First-principles data

Task: estimate the HSEsol result for cobalt incorporated on the nickel sublattice in FeNiNa₂F₇ weberite (1/4 substitution) (remark: not the ground state).
Answer: calculated gap between filled and empty levels 2.302 eV, net spin moment of the cell 29 μB and largest spin moment on one atom 4.262 μB

Task: estimate the r2SCAN result for trigonal BiAg₆La₆Sb₅ [P321] (pair in the middle configuration).
Answer: calculated gap between filled and empty levels 0.000 eV

Q: What does PBEsol give for Pt substituting for W in scheelite SrWO4 [I41/a] (25% Pt)?
A: The calculated gap between filled and empty levels is 0.058 eV.

Task: estimate the revPBE0 result for vanadium incorporated on the cadmium sublattice in rock-salt CdS (12.5% V doping).
Answer: calculated gap between filled and empty levels 1.621 eV, net spin moment of the cell 3 μB and largest spin moment on one atom 2.721 μB

Q: What does LDA give for Bi substituting for Sn (site 2 of 3) in Sn2Si3 [I-4m2] (1 in 12)?
A: The calculated gap between filled and empty levels is 0.000 eV.

Task: estimate the DD-r2SCANH result for a neutral iridium-site vacancy in cubic AlIrTaLi [F4̄3m] (32 atoms per supercell) (remark: doubtful).
Answer: calculated gap between filled and empty levels 0.000 eV

Task: estimate the HSE06 result for neutral nickel on the iodine site in rhombohedral Ni₂LiIO₆ [R3] (40 atoms per supercell).
Answer: calculated gap between filled and empty levels 1.878 eV, net spin moment of the cell 3 μB and largest spin moment on one atom 1.738 μB

Q: What does rev-vdW-DF2 give for SnW2MoS8 [P-6m2]?
A: The calculated gap between filled and empty levels is 0.000 eV.

Q: What does rVV10 give for antimony incorporated on the tin sublattice (site 4 of 4) in triclinic ordered Sn₀.₈Ge₀.₂S₀.₈Se₁.₂ [P1] (1/8 substitution)?
A: The calculated gap between filled and empty levels is 0.000 eV.

Task: estimate the PBE0 result for a neutral thallium-site vacancy in orthorhombic Au₄Tl₂S₃ [Pmmn] (36 atoms per supercell).
Answer: calculated gap between filled and empty levels 0.000 eV

Task: estimate the GFN1-xTB (tight binding) result for lithium incorporated on the selenium sublattice (site 2 of 3) in monoclinic ZrSe₃ [P2₁/m] (1/24 substitution).
Answer: calculated gap between filled and empty levels 0.000 eV

Q: What does r2SCAN give for rhombohedral ordered Hg₀.₂Zn₀.₈S₀.₄Te₀.₆ [R3m]?
A: The calculated gap between filled and empty levels is 0.000 eV.

Q: What does r2SCAN give for neutral hydrogen in an interstitial position in rhombohedral Bi₂AgRuO₆ [R3] (30 atoms per supercell)?
A: The calculated gap between filled and empty levels is 0.000 eV.

Q: What does rMS-RPBEl give for arsenic incorporated on the bismuth sublattice in cubic Y₄Sb₃Bi [Pm3̄m] (1/4 substitution)?
A: The calculated gap between filled and empty levels is 0.000 eV.

Q: What does PBEsol give for Ga substituting for Sn in Cu2CdSnS2Se2 [C2] (1 in 4)?
A: The calculated gap between filled and empty levels is 0.000 eV.

Q: What does r2SCAN give for LaYO2 [R-3m]?
A: The calculated gap between filled and empty levels is 0.000 eV.